Within r2SCAN+rVV10 shifted to the HSE06 gap, NaCaGeBr$_{5}$ (space group C2/c) is found to have a RI (long-wavelength limit) of 1.93, an optical dielectric constant of 3.72, a RI at 589 nm of 2.00, a birefringence Δn at long wavelengths of 0.095, a birefringence at 589 nm of 0.120 and a V-number of 17.